Simulation summary

crystal & symmetry & functional & calculated band gap [eV] & expt. \\
\hline
half-Heusler LiMgBi & F-43m & DFT-PBE & 0.00 & band gap = 0.4 eV (antifluorite type) \\
K₃AgI₄ & P4̄2₁c, no. 114 & r2SCAN+rVV10 & 3.65 & - \\
LaTeI & Pmmn & r2SCAN+rVV10 & 2.23 & - \\
AgGa₃Te₅ & P1, no. 1 & DFT-HSE06 & 1.54 & - \\
LiCaIr₄B₄ & F222, no. 22 & DFT-r2SCAN & 0.00 & - \\
TiRuAs & P31m & r2SCAN+rVV10 & 0.00 & - \\
LiTaN₂ & Pnma, no. 62 & DFT-HSE06 & 1.17 & - \\
Cs₂LiAuS₂ & Cccm, no. 66 & DFT-HSE06 & 2.85 & - \\
CsTlCl4 & I41/a & DFT-HSE06 & 3.97 & - \\
Rb₂CuRhCl₆ & P3̄m1, no. 164 & HSEsol & 2.07 & - \\
KU₂O₆ & P4/nmm, no. 129 & r2SCAN+U & 1.51 & - \\
ordered Hf₀.₅Zr₀.₅Br₂ & Pmn2₁, no. 31 & DFT-HSE06 & 1.07 & - \\
SrSO4 & Cmcm & DFT-HSE06 & 7.82 & - \\
CsPF₆ & R3̄m, no. 166 & r2SCAN+rVV10 & 8.46 & - \\
Na2Cu2IrO6 & C2/m & DFT-r2SCAN & 0.61 & - \\
RbNbB₂O₆ & Pmn2₁, no. 31 & DFT-HSE06 & 5.01 & - \\